First-principles data

LaPtAu₂ [C2/c] (at 4.5 GPa) was studied in rMS-RPBEl, where its cell volume per atom equals 20.6 Å3/atom.

RuPtP [F4̄3m] was studied in LDA, where its cell volume per atom equals 14.0 Å3/atom.

Within rev-vdW-DF2, NbSn₃S₃Se₅ [P3m1] (at 1 GPa) is found to have a cell volume per atom of 22.6 Å3/atom.

GdY₃Cu₂O₈ [Amm2] (-2% uniaxial strain along [010]) was studied in CHGNet 0.3.0 (machine-learned potential), where its cell volume per atom equals 12.6 Å3/atom.